First-principles data

* Zn4NiSe5 (P1, No. 1): DFT (r2SCAN) EFG Vzz (Ni) 6.12 ×10²¹ V/m², ηQ(Ni) 0.46, abs(CQ) for Ni 24.0 MHz, highest pure quadrupole resonance frequency of nickel 12.4 MHz
* YCuGa (P-6m2, No. 187): DFT (r2SCAN) average volume per atom 19.2 A^3/atom
* ordered Ba0.5Sr0.5S (P4/mmm, No. 123): r²SCAN+rVV10 shifted to the HSE06 gap direct-transition absorption onset at α = 1 × 10⁴ cm⁻¹ 3.33 eV, calculated E_onset − Eg 0.11 eV, direct-transition absorption onset at α = 10 × 10⁴ cm⁻¹ 3.85 eV, α at 589 nm (direct transitions only) 0.00 per μm, ideal PCE at 0.5 μm absorber thickness (direct transitions only) 2.2 %
* Ba6Si2O (P21/c): DFT (r2SCAN) Bader volume averaged over Ba sites 34.2 Å³, Bader volume averaged over Si sites 53.0 Å³, Bader volume averaged over O sites 17.5 Å³
* La2YInO6 (P21/c, No. 14): DFT (r2SCAN) calculated band-gap energy 4.71 eV
* Sr2Ag6Ga3 (R-3c, No. 167): DFT (r2SCAN) imaginary dielectric function ε2 (interband only) at 0.5 eV 57, imaginary dielectric function ε2 (interband only) at 0.75 eV 54, imaginary dielectric function ε2 (interband only) at 1 eV 55, imaginary dielectric function ε2 (interband only) at 1.25 eV 41, imaginary dielectric function ε2 (interband only) at 1.5 eV 30, imaginary dielectric function ε2 (interband only) at 2 eV 20
* Ca3Ag6In5 (Immm, No. 71): DFT (r2SCAN) imaginary dielectric function ε2 (interband only) at 3 eV 7.7, imaginary dielectric function ε2 (interband only) at 5 eV 4.5
* MgNi4Zn (F-43m): DFT (r2SCAN) elastic shear modulus 67.2 GPa, modulus of elasticity 176 GPa, Poisson's ratio 0.31, mass per unit volume 7.35 g/cm3, hydrostatic bulk modulus 156 GPa, elastic anisotropy (universal index) 0.18
* InMoOF2 (P4/mmm, No. 123): r²SCAN+U shifted to the HSE06 gap calculated E_onset − Eg 0.83 eV, direct-transition absorption onset at α = 10 × 10⁴ cm⁻¹ 2.90 eV, α at 589 nm (direct transitions only) 0.45 per μm, ideal PCE at 0.5 μm absorber thickness (direct transitions only) 12.3 %
* ThO2 (Fm-3m): DFT (r2SCAN) electron density-of-states effective mass 13 m_e, effective density of states for electrons at T = 300 K 1.1e+21 cm^-3, energy of the next conduction band above the lowest one 1.13 eV, valence-band hole effective mass 1.3 m_e, density of states effective mass of holes 7.0 m_e, valence band effective density of states Nv at 300 K 4.6e+20 cm^-3
* Cu3Ga (P63/mmc, No. 194): DFT (r2SCAN) ΔHf -0.10 eV atom⁻¹
* Y2FeZnC (P4/mmm, No. 123): DFT (r2SCAN) mean Bader charge on yttrium atoms 1.64 e, mean Bader charge on iron atoms -0.11 e, mean Bader charge on zinc atoms -1.31 e, mean Bader charge on carbon atoms -1.86 e